DFT results

Nb4BC7 [#187] by HISS (remark: doubtful: the cell and its end members may not have kept one structure) -> alloy formation enthalpy from the P63/mmc parent compounds NbB2 and NbC2 -80.62 meV per atom